Q: What does r2SCAN+rVV10 with HSE06 band edges give for 1L BiOI in contact with Cu (110) (remark: this method failed a lab check: a barrier's change between two contacts, against spectra)?
A: The n-type barrier height is -0.722 eV.

Task: estimate the r2SCAN result for monoclinic Ag2CdS2Se2Si (C2, #5).
Answer: r.m.s. amplitude of vibration of silicon parallel to the a axis at 298 K 0.108 angstrom, square root of the b-axis mean-square displacement of Si at 298 K 0.103 angstrom, rms thermal displacement of Si atoms parallel to c at 298 K 0.103 angstrom, r.m.s. amplitude of vibration of selenium parallel to the a axis at 298 K 0.137 angstrom, square root of the b-axis mean-square displacement of Se at 298 K 0.146 angstrom and rms thermal displacement of Se atoms parallel to c at 298 K 0.143 angstrom

Task: estimate the r2SCAN + SOC result for Sr2MnS2F2 (P-4m2).
Answer: orbital moment per Mn atom (M ∥ c) 0.006 μ_B and m_L(Mn) with spins along the a direction 0.006 μ_B

Task: estimate the r2SCAN result for tetragonal AlCo2Ni (I-4m2, #119).
Answer: Co 3d electron count per atom (filled states) 7.8, Co 3d-band center vs. E_F (occupied states) -2.90 eV, Ni 3d electron count per atom (filled states) 8.9, Ni 3d-band center vs. E_F (occupied states) -2.53 eV, Al 3p electron count per atom (filled states) 2.7 and Al 3p-band center vs. E_F (occupied states) -4.15 eV

Q: What does r2SCAN give for orthorhombic BaLiMnO3 (Cmcm, #63)?
A: The Neel temperature is 45 K, the mean-field critical temperature is 157 K and the Curie–Weiss θ is -159 K.

Q: What does r2SCAN give for rhombohedral F6InZn (R-3, #148)?
A: The rms thermal displacement of Zn atoms parallel to c at 298 K is 0.087 angstrom, the u_rms,⊥c(Zn, 298 K) is 0.096 angstrom, the rms thermal displacement of In atoms parallel to c at 298 K is 0.089 angstrom, the u_rms,⊥c(In, 298 K) is 0.101 angstrom, the rms thermal displacement of F atoms parallel to c at 298 K is 0.132 angstrom and the u_rms,⊥c(F, 298 K) is 0.128 angstrom.

Q: What does r2SCAN+U+rVV10 shifted to the HSE06 gap give for monoclinic F3OW (C2/m, #12)?
A: The coefficient of direct absorption for 589 nm light is 27 per μm.

Q: What does r2SCAN + SOC give for orthorhombic V5Zn (Cmmm, #65)?
A: The MAE density is 0.087 MJ/m³ and the E_MCA is 0.015 meV per magnetic atom.